Simulation summary

Q: What does PBEsol give for CrMn$_{4}$Nb$_{5}$ (P4/mmm)?
A: The atomic volume is 14 A^3/atom.

Task: estimate the HSE06 result for ReSnTeS2Se (Cm) (+1.5% biaxial strain in the (010) plane).
Answer: average DOS within approximately ±0.4 eV of the Fermi level 0.274 states/eV per atom